Calculated properties

| formula | space group | method | remark | formation energy [eV per atom] |
|---|---|---|---|---|
| LuCuTe2 | R-3m | DFT (PBEsol) | - | -0.63 |
| Bi2SnTi6 | P-62m | PET-OMat-S (machine-learned potential) | - | -0.13 |
| Se2Br | C2/m | r²SCAN+D3(BJ) | - | -0.14 |
| TiIrCoRu | F-43m | RPA@PBEsol | doubtful: it includes the strain energy of another functional's geometry | -0.06 |